Sc₂HfTi₃N₆ in C2/m, #12 by r2SCAN meta-GGA -> unscreened plasma energy of free electrons 5.58 eV, least unscreened plasma energy over polarisations 5.39 eV, lowest plasmon 14.19 eV, plasmonic quality −ε1/ε2 at 633 nm 1.6, sunlight absorbed by an opaque piece 36 %, daylight through a 10 nm film 72 %
Ba₂AgAu₃Al₄ in P4̄m2, #115 by r2SCAN meta-GGA -> unscreened plasma energy of free electrons 4.00 eV, least unscreened plasma energy over polarisations 3.14 eV, lowest plasmon 8.54 eV, plasmonic quality −ε1/ε2 at 633 nm 0.54, sunlight absorbed by an opaque piece 34 %, daylight through a 10 nm film 28 %
YMgCuGa in F4̄3m, #216 by r2SCAN meta-GGA -> unscreened plasma energy of free electrons 5.43 eV, lowest plasmon 12.99 eV, sunlight absorbed by an opaque piece 43 %, daylight through a 10 nm film 28 %, mean interband ε2 from 800 to 2500 nm 20
Y₃Zn₂In₉ in Immm, #71 by r2SCAN meta-GGA -> unscreened plasma energy of free electrons 3.71 eV, least unscreened plasma energy over polarisations 3.33 eV, lowest plasmon 12.06 eV, plasmonic quality −ε1/ε2 at 633 nm 0.27, sunlight absorbed by an opaque piece 32 %, daylight through a 10 nm film 15 %
LaAg₂Al₄Si in P4/nmm, #129 by r2SCAN meta-GGA -> unscreened plasma energy of free electrons 4.13 eV, least unscreened plasma energy over polarisations 2.72 eV, lowest plasmon 13.54 eV, sunlight absorbed by an opaque piece 42 %, daylight through a 10 nm film 21 %, width of hyperbolic range 0.00 eV
Ta₂V₃Sn in P6₃/mmc, #194 by r2SCAN meta-GGA -> unscreened plasma energy of free electrons 2.85 eV, least unscreened plasma energy over polarisations 2.72 eV, lowest plasmon 8.06 eV, plasmonic quality −ε1/ε2 at 633 nm 0.13, sunlight absorbed by an opaque piece 40 %, daylight through a 10 nm film 20 %
La2PtAg in P21/m by r2SCAN meta-GGA -> unscreened plasma energy of free electrons 3.92 eV, least unscreened plasma energy over polarisations 3.51 eV, lowest plasmon 11.72 eV, plasmonic quality −ε1/ε2 at 633 nm 0.42, sunlight absorbed by an opaque piece 42 %, daylight through a 10 nm film 41 %
BaSrIn₂ in Fm3̄m, #225 by r2SCAN meta-GGA -> unscreened plasma energy of free electrons 4.22 eV, lowest plasmon 9.52 eV, plasmonic quality −ε1/ε2 at 633 nm 0.39, sunlight absorbed by an opaque piece 35 %, daylight through a 10 nm film 31 %, mean interband ε2 from 800 to 2500 nm 21